{"formula": "In3Ga2P2As3", "sg": "Cm, No. 8", "xc": "DFT-HSE06", "theoretical band gap [eV]": 0.96}
{"formula": "Ta2Rh3", "sg": "Fdd2", "case": "(010) surface, 9.8 Å film", "xc": "DFT-r2SCAN", "work function [eV]": 4.55}
{"formula": "PbSnSTe", "sg": "P1, No. 1", "case": "I_{Te} (next to 2 Pb and 4 Sn), 1 in every 8 substituted", "xc": "SevenNet-0 (machine-learned potential)", "substitution energy [eV]": -0.42}
{"formula": "Mo7RuN8", "sg": "P3m1, No. 156", "case": "C_{N} (site 4 of 4), 1 in every 16 substituted", "xc": "DFT-HSE06", "density of states within about 0.4 eV of the Fermi level [states/eV per atom]": 0.288}
{"formula": "K4Ru2OCl10", "sg": "I4/mmm, No. 139", "xc": "BEEF-vdW", "theoretical gap between filled and empty levels [eV]": 0.732}
{"formula": "AuCu5Ga2", "sg": "I4/mmm", "xc": "DFT-r2SCAN", "density of states within about 0.4 eV of the Fermi level [states/eV per atom]": 0.287}
{"formula": "ScAuAg", "sg": "I4mm, No. 107", "xc": "DFT-PBEsol", "formation energy [eV per atom]": -0.63}
{"formula": "RhAuCuZn", "sg": "F-43m, No. 216", "xc": "DFT-r2SCAN", "volume [Å³ per atom]": 13.8}
{"formula": "Ni5Ge (100)", "sg": "Cmmm, No. 65", "case": "5.3 Å slab", "xc": "DFT-HSE06", "remark": "doubtful: the cells may be in different spin or electronic states, so their differences needn't come from the stated change", "net magnetic moment [μB per atom]": 0.61}
{"formula": "Hf6GaP2", "sg": "P-62m, No. 189", "xc": "DFT-r2SCAN", "volume [Å³ per atom]": 18.5}
{"formula": "Ba2EuSbO6", "sg": "Fm-3m", "case": "La substituting for Ba, 1 in 8", "xc": "DFT-PBEsol", "density of states within about 0.4 eV of the Fermi level [states/eV per atom]": 0.720, "spin polarisation near the Fermi level [%]": 100, "net spin moment of the cell [μB]": 25, "largest spin moment on one atom [μB]": 6.117}
{"formula": "Ni3Cu5In4 (10-10)", "sg": "P-3m1, No. 164", "case": "7.4 Å slab", "xc": "vdW-DF3-opt2", "remark": "doubtful: it includes the strain energy of another functional's geometry", "surface energy [J/m²]": 1.27}
{"formula": "Ba2AlSiP", "sg": "P-1, No. 2", "xc": "DFT-HSE06", "theoretical widest gap near the Fermi level [eV]": 0.620, "theoretical gap between filled and empty levels [eV]": 0.620}
{"formula": "La2AuGe", "case": "(110) film, about 10 Å thick (on the ordered crystal's own axes), with Lu for the outermost La", "xc": "DFT-HSE06", "work function [eV]": 3.67}
{"formula": "NaCaLaF6", "sg": "P3", "case": "neutral F vacancy (next to 1 Ca, 8 F, 2 La and 1 Na), 27-atom cell, from the pure elements", "xc": "DFT-PBEsol", "formation energy [eV]": 6.46}
{"formula": "RbGaP", "sg": "C2/m, No. 12", "case": "V_{Ga} (q = 0), 36-atom cell, chemical potentials of the pure elements", "xc": "DFT-PBEsol", "formation energy [eV]": 2.48}
{"formula": "Ca3YAl8", "sg": "P3m1, No. 156", "xc": "DFT-PBEsol", "density of states within about 0.4 eV of the Fermi level [states/eV per atom]": 0.528}
{"formula": "SrMg2Au4Al", "sg": "R-3m, No. 166", "xc": "HSE12s", "density of states within about 0.4 eV of the Fermi level [states/eV per atom]": 0.315}
{"formula": "FePtNi2 (100)", "sg": "I-4m2, No. 119", "case": "5.4 Å slab", "xc": "DFT-HSE06", "remark": "doubtful: it includes the strain energy of another functional's geometry", "surface energy [J/m²]": 1.99}
{"formula": "HfZrTi2N4", "sg": "P4mm, No. 99", "case": "Nb_{Ti} (site 2 of 2), 1 in every 8 substituted", "xc": "DFT-r2SCAN", "lattice constant a [Å]": 3.134, "lattice constant c [Å]": 8.855, "mean distance from the doped site to its 6 nearest neighbours [Å]": 2.255, "change in volume per atom [%]": 0.622}
{"formula": "ScAuAgGa", "case": "(110) film, about 9 Å thick", "xc": "DFT-HSE06", "work function [eV]": 4.04}
{"formula": "RhNi4Cu4", "sg": "I4/mmm", "case": "(001) surface, 3.5 Å film", "xc": "DFT-HSE06", "remark": "doubtful: it includes the strain energy of another functional's geometry", "surface energy [J/m²]": 1.30}
{"formula": "ordered In0.1Al0.9Sb", "sg": "P1, No. 1", "case": "Mg_{Al} (site 9 of 9), 1 in every 18 substituted", "xc": "DFT-r2SCAN", "substitution energy [eV]": 0.39}
{"formula": "CdHg3ZnTe5 (100)", "sg": "Imm2, No. 44", "case": "6.8 Å slab", "xc": "DFT-HSE06", "electron affinity [eV]": 3.85}